Simulation summary

Within harmonic transition-state theory on rev-vdW-DF2, the surface reaction CH2C(O)CHCCH(ads) → CH2CCHCCH(ads) + O(ads) on IrAl(110) (Al/Ir termination, Al precoverage 11.7 nm⁻²) (slab area 1.02 × 10⁻¹⁴ cm² per cell) (remark: this method missed its lab check on clean surfaces' barriers; the surface itself rearranges) is found to have a log10 k_fwd (s⁻¹) at 200 °C of 0.8, a log10 k_fwd (s⁻¹) at 300 °C of 3.1 and a log10 k_fwd (s⁻¹) at 400 °C of 4.8.
Within LAK on r²SCAN geometries, an O atom (bonded to 3 In; 2.73 Å from the defect) at an O vacancy (charge +2; the missing O was bonded to 3 In and 1 Zn; nearest metals Zn at 2.0 Å, In at 2.4 Å, In at 2.5 Å, In at 2.6 Å and In at 3.3 Å) in amorphous In-Zn oxide (In:Zn = 2:1) (remark: such values missed their lab check; a learned potential made the glass) is found to have a NQCC C_Q for ¹⁷O of -4.62 MHz.
the reaction Al(CH3CH(CH2)CH3)(Me-amd)* → Al(CH3CH(CH2)CH3)* + Me-amd* on Al/Cu-terminated θ-CuAl2(101) (Me-amd: N,N'-dimethylacetamidinate) was studied in rev-vdW-DF2 (remark: this method puts whole depositions too far uphill), where its reaction energy relative to isolated adsorbed species, without coadsorbate interactions equals 0.27 eV.
Within rev-vdW-DF2, an ordered monolayer of the silanetriol C18H40O3Si (O-H* + R-Si(OH)3 → O-Si(OH)2R* + H2O, R = octadecyl) on Si(111), with one OH on each top Si atom (coverage 3.91 molecules nm⁻², 2 per surface cell) (remark: not checked against measurements; the silanes aren't cross-linked) is found to have a per-molecule reaction energy ΔEr (from the uncoated surface and gaseous reactant, ΔEr < 0 favorable) of -2.24 eV and a reaction energy per unit area relative to the uncoated surface and gas-phase molecules (negative = favorable) of -8.7 eV/nm².
SiHCl2 adsorbed on Si-terminated PtSi(011) (axes b < a < c) precovered with 3.8 CH2CHCH2 per nm² (slab area 1.58 × 10⁻¹⁴ cm² per cell) was studied in r²SCAN+rVV10//rev-vdW-DF2 (remark: the same calculation in rev-vdW-DF2 missed its lab check on clean surfaces), where its formation energy referenced to gas-phase HCl, SiH4 and H2 equals -2.44 eV and its adsorption energy difference from the bare surface (positive if weaker) equals 0.41 eV.
Within optB86b-vdW on r²SCAN geometries, vacancy-mediated iron diffusion in hexagonal Ti (space group P6_3/mmc, hexagonal) (substitutional on the Ti site, paired with V_Ti) is found to have a μ(Fe) at the transition state of 1.82 μ_B.
Within PBEsol at r²SCAN's lattice, a pair made of a chlorine atom occupying a selenium lattice site and a lithium atom occupying a zinc lattice site in ZnSe (C3v-symmetric defect, net charge 0) is found to have a length of the Li–Cl bond at the defect center in a supercell of 64 lattice sites with single-k-point sampling of 2.465 angstrom.
A surface O atom (bonded to H and 2 Hf, and to Ta of the adsorbate; 2.4 Å below the adsorbate-free surface's top heavy atom) beside intact adsorbed TaF5 on am-HfO2 with a surface OH concentration of 6.7 per nm² (coverage = 0.84/nm2) was studied in r²SCAN on r²SCAN+rVV10 geometries (remark: one small patch, and a learned potential made the glass), where its Bader atomic charge q(O) in the electronic ground state equals -1.31 e and its q_Bader(O) with the core hole (hole charge included) equals -0.85 e.
Within HSE06-D3(BJ)//r²SCAN+rVV10, the reaction Cl* + H* → HCl(g) (recombinative desorption) at two top atoms that face each other across a trough (In-Cl and N-H) on InN (10-10) surface, otherwise clean (slab model with a 1.61 nm² lateral cell) (remark: not checked against measurements) is found to have an overall reaction energy, products separated of 3.22 eV.
one hafnium atom on an unsupported 1H-MoTe2 monolayer with a pair of tellurium vacancies stacked directly above one another in the two faces was studied in r²SCAN+rVV10 (remark: not checked against measurements; the saddle is unconfirmed; a trap on the path costs more to leave; leaving the opening costs more), where its ΔE‡ for passage through the sheet, relative to the landing site equals 0.81 eV.
Within DFT (r2SCAN), GaN (P63mc) with Zr on 1.39% of the Ga sites (6.1×10²⁰ cm⁻³) (periodic array of neutral dopants, at the undoped r2SCAN lattice, no spin-orbit coupling) (remark: not checked against measurements) is found to have a doped-to-undoped band velocity ratio at the Fermi surface, corrected for supercell band folding of 0.98, a fraction of spectral weight remaining in the unfolded band at the Fermi surface (FS) of 98 %, a Zr-projected weight of the band at EF of 0.9 % and a host band weight on the substitution site before doping (at the Fermi surface) of 0.5 %.
Within hybrid DFT (HSE06), chromium at an interstitial site in trigonal Te (remark: an unsure finite-size correction; a lower state may be missing; spin-orbit coupling matters here, and is left out; less sure for a partly filled d or f shell; a charge may not be stable; this method missed its lab check) is found to have a (2+/+) CTL below the CBM of 0.46 eV.
the reaction NH3* → NH2* + H* on Ir(111) precovered with 9.7 O per nm² (1.03 nm² cell) was studied in harmonic transition-state theory on optB88-vdW//rev-vdW-DF2 (remark: the same calculation in rev-vdW-DF2 missed its lab check on clean surfaces' barriers; the layer rearranges into a higher form than its reference, and a lower one may exist; the barrier may be too high, as the path starts above the reactants' lowest state; the search may have missed a lower arrangement of the layer), where its log10 k_fwd (s⁻¹) at 200 °C equals -5.7, its log10 k_fwd (s⁻¹) at 300 °C equals -2.4, its log10 k_fwd (s⁻¹) at 400 °C equals -0.1 and its log10(k_rev/s⁻¹) at 300 °C, per site at unit coverages equals 10.8.
Nb on Ga's site in zinc-blende GaP (space group F-43m) (in its lowest form at each charge) was studied in DD-r²SCAN (remark: the spin is unsure; not checked against measurements), where its relaxation volume at charge -1, Fermi level at the top of the valence band equals 6.7 Å^3, its V_rel (q = -1, EF = CBM) equals 9.5 Å^3, its minimum dE_f/dε over defect orientations for biaxial tensile strain in the (001) plane, q = -1, EF at the VBM equals -59 meV/%, its biaxial strain coefficient of the defect formation energy ((001) plane, tensile positive), highest value over all orientations, charge state -1, Fermi energy at the valence-band edge equals -12 meV/%, its strain derivative of the defect formation energy for uniaxial stress along [110] (tensile strain positive), charge state -1, EF at the VBM, minimum over defect orientations equals -29 meV/% and its upper limit over orientations of the formation energy vs. tensile strain slope, uniaxial stress along [110], charge -1, Fermi energy at the valence band edge equals -6 meV/%.
Within DFT (r2SCAN), an O atom (bonded to 2 Ga and 1 Zn; to 2 Ga and 2 Zn without the defect; 3.46 Å from the defect) at an O vacancy with one H 3.3 Å away (charge -1; as H on metal; the missing O was bonded to 2 Ga and 1 Zn; the metals nearest to the vacant site are In at 1.5 Å, Ga at 1.8 Å, Zn at 2.1 Å, In at 3.2 Å and Ga at 3.3 Å) in amorphous 1:2:1 indium-gallium-zinc oxide (remark: such values missed their lab check; a learned potential made the glass; metals trap two of the electrons, and in HSE06 such forms are almost never as stable as charge +1) is found to have a NQCC C_Q for ¹⁷O of 4.32 MHz and an electric-field-gradient (EFG) asymmetry η of 0.73.
A pair made of a fluorine atom occupying an oxygen lattice site and a beryllium monovacancy in wurtzite BeO (space group P6_3mc, hexagonal) (charge -1, atom: F with 3 Be at 1.68 to 1.70 Å, part of the defect) was studied in r²SCAN ΔSCF (remark: such values missed their lab check, which had only other elements), where its ΔEB(F 1s) relative to F_O (q = +1) equals -1.56 eV, its initial-state F 1s binding-energy shift with respect to the F_O defect with charge +1 equals -1.86 eV and its final-state contribution to the F 1s core-level shift relative to F on the O site in charge state +1 equals 0.30 eV.
Within r²SCAN+rVV10, a freestanding (001)-oriented film of SnO2 in the α-PbO2 structure (Pbcn, 10 cation layers thick) (indexing cell: 4.7 × 5.7 × 5.2 Å, adsorbates: none) (remark: this method missed its lab check) is found to have an interlayer relaxation between cation layers 1 and 2 relative to the bulk (numbered from the surface, averaged over both faces) of 0.4 %, an interlayer relaxation between cation layers 2 and 3 relative to the bulk (numbered from the surface, averaged over both faces) of 1.6 %, an interlayer relaxation between cation layers 3 and 4 relative to the bulk (numbered from the surface, averaged over both faces) of -0.2 %, an interlayer relaxation between cation layers 4 and 5 relative to the bulk (numbered from the surface, averaged over both faces) of 0.2 % and an interlayer relaxation between cation layers 5 and 6 relative to the bulk (numbered from the surface, averaged over both faces) of 0.1 %.
a Ga dangling bond with N_3 back-bonding and an added H, near the Si3N4/GaN interface on the polar faces (0.6 Å into the GaN from its (0001) gallium-face interface with Si3N4 (interface 1)) was studied in hybrid DFT (HSE06) (remark: one site in one model; a lower structure may be missing; the passivant doesn't stay bonded at the defect; a form with H as a separate proton is probably lower; the defect moves or rebonds away from this site; this method missed its lab check), where its Fermi level position above the GaN VBM where the stable charge state changes between 0 and -2 equals 3.16 eV.
Within BEEF-vdW on rescaled rev-vdW-DF2 geometries, outward diffusion of F at the Si-terminated TaSi2(10-12) surface (the most weakly bound atom of an adsorbed layer of 4.9 F atoms/nm² (5 per cell), with the others left on the surface, from its most stable site 2.15 to 4.3 Å deep to that up to 2.15 Å deep) (remark: not checked against measurements; a host atom moved far off its site; a lower route may have been missed; the saddle leads to a state with a displaced host atom; not the effective barrier, as the route passes a lower minimum that would trap the atom) is found to have a saddle-point energy relative to the initial site, ZPE not included of 0.70 eV.
Within rev-vdW-DF2, the band of the bend of OH bonded to two Al (the higher in wavenumber of 2 such; 5 modes per cell) at the reacting site before the step O-H* + RuCp2 → O-Ru(C5H5)* + CpH on hydroxylated (0001) surface of α-Al2O3 at a bridging OH coverage of 15.3 nm⁻² (computational cell 1.4 nm² in area) (remark: such values missed their lab check in r2SCAN+rVV10) is found to have an intensity-weighted centroid of the harmonic frequencies of 917 cm-1.
Within transition-state theory with Eckart tunneling on CCSD(T)//ωB97X-D3(BJ), the gas-phase protolysis Ti(CH3)Cl3 + HN(CH3)2 → Ti(N(CH3)2)Cl3 + CH4 (remark: the same calculation in ωB97M-V missed its lab check on rates; its basis overbinds saddles with such heavy atoms, so the barrier is probably too low) is found to have a common logarithm of the high-pressure limiting rate coefficient in cm³ molecule⁻¹ s⁻¹ at 100 °C of -21.2, a common logarithm of the high-pressure limiting rate coefficient in cm³ molecule⁻¹ s⁻¹ at 200 °C of -20.1, a common logarithm of the high-pressure limiting rate coefficient in cm³ molecule⁻¹ s⁻¹ at 300 °C of -19.2 and a common logarithm of the high-pressure limiting rate coefficient in cm³ molecule⁻¹ s⁻¹ at 400 °C of -18.5.
Within DFT (r2SCAN), an In atom (bonded to 5 O; 2.85 Å from the defect) at interstitial H (charge +1; as a hydroxyl; nearest metals Zn at 2.4 Å, Zn at 2.5 Å, In at 2.6 Å, In at 2.9 Å and Zn at 2.9 Å) in a-InZnO (In:Zn = 1:3) (remark: such values missed their lab check, which had only other elements; a learned potential made the glass; includes a lasting rearrangement of the glass) is found to have a C_Q(¹¹⁵In) of 248 MHz and an electric-field-gradient (EFG) asymmetry η of 0.63.
the aqueous conversion of [Mn(C2H7NO)(OH)(H2O)3]⁺ (octahedral, sextet, ligand bound by 1 alcohol OH and 1 amine N, protonated at coordinated alcohol O) to [Mn(C2H7NO)(OH)(H2O)4]⁺ (octahedral, sextet, ligand bound by 1 amine N, protonated at alcohol O) (balanced by liquid water; ligand, in any protonation state: ethanolamine) was studied in PBE0-D3(BJ)/SMD//B3LYP-D4 with no outer waters (remark: not checked against measurements), where its standard-state Gibbs free energy change (25 °C) equals -1.2 kJ mol⁻¹.
CHOH adsorbed on Mo(321) already carrying 3.6 N(CH3)2 adsorbates per square nanometre (slab area 1.11 × 10⁻¹⁴ cm² per cell) was studied in rev-vdW-DF2 (remark: this method missed its lab check on clean surfaces; an adsorbed state may be short-lived), where its formation energy referenced to gas-phase CH4, H2O and H2 equals 1.28 eV and its adsorption energy difference from the bare surface (positive if weaker) equals 0.36 eV.
Within CCSD(T)//ωB97X-D3(BJ), the gas-phase ion-pair dissociation e⁻ + TiCl4(NH3) → TiCl3(NH3)⁺ + Cl⁻ + e⁻ (remark: not checked against measurements; some of this molecule's thresholds have a large triples correction) is found to have a reaction threshold energy from thermochemistry at 0 K of 7.05 eV.
Within PBEsol on HSE06 geometries, a pair made of a strontium atom occupying a zirconium lattice site and an oxygen monovacancy in monoclinic ZrO2 (space group P2_1/c, monoclinic) (charge +1, spin 1/2, on the O site with 3 Zr at a mean 2.09 Å, about C1 symmetry, nucleus: O with 3 Zr at 2.17 to 2.34 Å and 1 O at 2.24 Å, with the most spin) (remark: this charge is never the stable one) is found to have a ¹⁷O hyperfine coupling (Axx + Ayy + Azz)/3 of -24.0 MHz, an anisotropic part b of the ¹⁷O hyperfine interaction (A∥ = a_iso + 2b) of -82.6 MHz, a ¹⁷O quadrupolar coupling constant CQ of -8.93 MHz and a Voronoi spin population of the atom of 0.551 electrons.
Within hybrid DFT (HSE06), a technetium atom occupying a magnesium lattice site in MgO (q = +3, S = 1, ~D4h symmetry) is found to have a net spin magnetization summed over all Mg sites of 0.02 electrons, a net spin magnetization summed over all O sites of 0.43 electrons and a net spin magnetization summed over all Tc sites of 1.55 electrons.
Within PBE0-D3(BJ) on r²SCAN+rVV10 geometries, the reaction Si-N + HBr → Si-Br + H-N of one molecule with one Si-N bond in silicon-rich a-SiN:H ([H] = 13 at.%, cell composition Si52N56H16) (single site chosen for low TS energy: bond length 1.78 Å, attacked Si bound to 3 N and 1 Si, leaving N bound to 3 Si, Si–N–Si angles of 103° and 113° to the reacting bond) (remark: the glass is a bond-switching model) is found to have a theoretical HOMO–LUMO gap at Γ of the initial molecule-free cell of 3.99 eV and a theoretical Γ-point band gap of the supercell in the pre-reaction complex of 3.95 eV.
An O atom (in C4FeO4; bonded to C; one of 4 alike) of reacted Fe(CO)5 (split into C4FeO4 (on Cu) and CO (on Cu)) on pristine copper (111) substrate (coverage = 1.14/nm2) was studied in RPBE ΔSCF on r²SCAN+rVV10 geometries (remark: not checked against measurements; other products may be lower), where its ΔEB(O 1s) + Φ(adsorbate-free surface), relative to the average over 5 O bonded to C in gaseous Fe(CO)5 equals -3.66 eV.
Within DFT (PBEsol), As migration by the vacancy mechanism in 3C-SiC (space group F-43m) (path: the lowest for long-range travel, on Si's site, paired with a vacancy of Si, charge 0) (remark: a rival form or path lies close; not checked against measurements) is found to have a volume of migration, defined as +∂Em/∂p of 8.7 Å^3, a lowest slope of migration energy vs. tensile biaxial strain in the (001) plane among hop orientations of -264 meV/%, a biaxial strain sensitivity of the activation energy for migration, (001) plane, tension positive, signed maximum over orientations of 46 meV/%, a lower limit over orientations of the slope of hopping barrier versus tensile strain, uniaxial loading along [110] of -148 meV/% and a largest (most positive) strain coefficient of the migration energy among orientations, under uniaxial tension along [110] of 113 meV/%.
Within hybrid DFT (HSE06), V_Al–3H complex near the interface of a-Al2O3 on a-InGaZnO4 (1.8 angstroms inside the Al2O3 (amorphous) from interface 1) (remark: one site in one model; shallow levels aren't counted) is found to have a q for E_VBM ≤ EF ≤ E_CBM in a-InGaZnO4 of 0.00 e.
Within rev-vdW-DF2, SiH3CH3 adsorbed on Ni-terminated δ-Ni2Si(100) (axes b < a < c) precovered with 22.9 Ni per nm² (1.05 nm² cell) (remark: this method missed its lab check on clean surfaces; an adsorbed state may be short-lived; it may split as it lands) is found to have a ΔE_ads (negative for stable adsorption) of -1.78 eV and an adsorption energy difference from the bare surface (positive if weaker) of 0.01 eV.